Calculations on a vacuum-separated Hf0.5Zr0.5O2 (-101) slab containing 8 cation layers and constructed from the monoclinic structure (space group P21/c) (Hf and Zr in alternate planes, with 3 NH3 taken up on each face per 35 Å² cell) with PBEsol on r²SCAN+rVV10 geometries (remark: not checked against measurements) yield a surface energy (mean of both faces, relative to the crystal and free NH3 at 0 K) of 0.19 J/m2, an energy relative to the bulk monoclinic (P21/c) phase and free NH3 at 0 K of 51.7 meV per cation and an energy change from the bare film (per NH3 taken up, negative if favorable) of -0.885 eV.
Calculations on a T-phase (P42/nmc) ZrO2 (101) film with 5 layers of metal ions and vacuum on both sides (indexed on a 3.6 × 3.6 × 5.2 Å cell, in-plane lattice relaxed, with areas as cut, bare) with r²SCAN+rVV10 (remark: not checked against measurements) yield a surface energy (mean of both faces) of 1.32 J/m2, an energy relative to the bulk monoclinic (P21/c) phase of 434.9 meV per cation, an energy of the crystal that it was cut from relative to the bulk monoclinic (P21/c) phase of 60.9 meV per cation and a magnitude of the difference between its faces' vacuum levels of 0.00 eV.
Calculations on an unsupported 8-cation-layer HfO2 (111) slab cleaved from the centrosymmetric orthorhombic Pbcn phase (indexed on a 4.9 × 5.7 × 5.2 Å cell, bare) with PBEsol on r²SCAN+rVV10 geometries (remark: not checked against measurements) yield a surface energy (mean of both faces) of 1.37 J/m2, an energy relative to the bulk monoclinic (P21/c) phase of 390.5 meV per cation, an energy of the crystal that it was cut from relative to the bulk monoclinic (P21/c) phase of 133.1 meV per cation and a magnitude of the difference between its faces' vacuum levels of 0.00 eV.